Crystal; Theory; Remark; Work of separation without relaxation [J m-2]; Monolayer–substrate separation [Å]; Contact work function [eV]; Vacuum level (VL) shift due to the added sheet [eV]
zirconium triselenide monolayer in contact with graphite; r2SCAN+rVV10; -; 0.299; 3.52; 4.52; 0.397
palladium diselenide monolayer in contact with aluminum (111); r2SCAN+rVV10; the sheet didn't stay whole; 1.96; 2.26; 4.12; 0.948
bismuth oxybromide monolayer in contact with platinum (111); r2SCAN+rVV10; -; 0.490; 2.94; 5.83; -0.850
molybdenum disulfide monolayer in contact with aluminum (100); r2SCAN+rVV10; -; 0.480; 2.72; 4.40; 0.319
monolayer antimonene on ZrSiSe; r2SCAN+rVV10; -; 0.291; 3.24; 4.92; -0.0388
WSSe monolayer (Se side down) in contact with Ti2CCl2; r2SCAN+rVV10; -; 0.305; 3.29; 4.62; 0.826
antimonene monolayer in contact with zirconium (0001); r2SCAN+rVV10; the sheet didn't stay whole; 3.36; 2.41; 4.33; -0.166
α-In2Se3 monolayer (tetrahedral indium down) in contact with titanium disulfide; r2SCAN+rVV10; -; 0.244; 3.32; 5.92; 0.729